Calculated properties

GeSn2N4 [Pm] by PBE (remark: doubtful: it includes the strain energy of another functional's geometry) -> formation energy 0.25 eV per atom